Simulation summary

The (100) surface of MgMnBi2S4Br2 (space group C2/m) (12.5 Å film) was studied in HSE (remark: not the ground state), where its computed E_g equals 1.45 eV. Within DFT-LDA, a neutral niobium-on-yttrium antisite in YNbSn intermetallic (space group P4/nmm) (24 atoms per supercell) is found to have a density of electronic states g(E) within roughly 0.4 eV on either side of the Fermi level of 0.815 states/eV per atom. Within HSE, the (11-20) surface plane of AlAs2B (space group R3m) (slab thickness = 5.5 Å) (remark: doubtful: it includes the strain energy of another functional's geometry) is found to have a surface energy σ of 0.75 J/m². Within r²SCAN, the (110) surface plane of Hf5Mn4Ga intermetallic (space group P4/mmm) (slab thickness = 8.9 Å) is found to have a mean nearest-neighbor separation of 2.716 Å and a minimum interatomic distance of 2.655 Å. The (11-20) surface plane of AlAs4BGa2 (space group R3m) (slab thickness = 7.7 Å) was studied in r²SCAN, where its surface energy σ equals 0.60 J/m². The (0001) surface plane of Pt8Ag intermetallic (space group P-31m) (slab thickness = 13.6 Å) was studied in DFT-LDA, where its WF equals 6.07 eV. Phosphorus at the arsenic position in As2SiTi3Zr3 (space group P31m) (1 in every 6 substituted) was studied in r²SCAN, where its density of electronic states g(E) within roughly 0.4 eV on either side of the Fermi level equals 0.515 states/eV per atom. The (110) surface plane of La3AgO6 (lanthanum silver oxide) (space group P2/m) (slab thickness = 6.4 Å) was studied in r²SCAN, where its electron affinity χ equals 3.98 eV. Within r2SCAN+SOC, Au3CuSn3 intermetallic (space group R-3) is found to have a density of electronic states g(E) within roughly 0.4 eV on either side of the Fermi level of 0.325 states/eV per atom. A neutral bromine vacancy in Cs2InCrBr6 (cesium indium chromium bromide) (space group Fm-3m) (30-atom host supercell, chemical potentials taken from the elemental phases) was studied in GGA-PBEsol (remark: not the ground state), where its energy of formation equals 1.96 eV. Within HSE, the (110) surface plane of Sc4CoCu3 intermetallic (space group P4/mmm) (slab thickness = 6.7 Å) is found to have a computed E_g of 0.00 eV. A sheet of Sn2S3Se (space group Cm) (2 layers) was studied in HSE06@PBE (remark: doubtful), where its electron affinity χ equals 5.23 eV.